| Compound | Symmetry | Case | Method | Remark | ¹⁷O quadrupolar coupling constant CQ [MHz] |
|---|---|---|---|---|---|
| HfO2 | Pca21 | Si on Hf's site, charge -1, spin 1/2, about C1 symmetry, nucleus: O with 1 Si at 1.70 Å and 2 Hf at 2.09 to 2.24 Å, 1.7 Å from the atom with the most spin | r²SCAN on HSE06 geometries | the electron may be partly the host's own; the sign means little, as η is near 1 | -3.44 |
| α-Al2O3 | R-3c | Ge on Al's site next to interstitial H, charge +1, spin 1/2, about C1 symmetry, nucleus: O with 3 Al at 1.85 to 1.99 Å and 1 Ge at 1.93 Å, 1.93 Å from the atom with the most spin | PBEsol on HSE06 geometries | this charge is never the stable one; the sign means little, as η is near 1 | -2.64 |